H₃PO₄-induced Ge–O bond rupture in the germanium model cluster GeH(GeH₃)₂–OH in aqueous media, 3 additional explicit water molecules, 1 M etchant, direct pathway without an adduct, not the lowest path found by r2SCAN-D4/SMD//B3LYP-D4 (remark: this method missed its lab check; rough, as a constrained structure stands in for a saddle) -> Gibbs energy barrier at 25 °C (largest rise from the reactants or any minimum reached first) 56.7 kJ/mol
gaseous Si(NHSiMe3), name: (trimethylsilylamido)silicon by ωB97M-V//ωB97X-D3(BJ) (remark: not checked against measurements; a ground state's spin is unsure) -> adiabatic electron affinity 0.23 eV, anion vertical detachment energy 0.40 eV